Calculated properties

monoclinic Sc6P2S (space group P2_1/c) was studied in DFT-r2SCAN, where its DOS at EF equals 0.87 per eV per atom.
Within DFT-r2SCAN, orthorhombic La4Co2Ag (space group Cmcm) is found to have a DOS at EF of 0.78 per eV per atom.
Within DFT-r2SCAN, rhombohedral SrAu2In (space group R-3m) is found to have a DOS at EF of 0.42 per eV per atom.
Within DFT-r2SCAN, MnP-type NiSi is found to have a DOS at EF of 0.25 per eV per atom.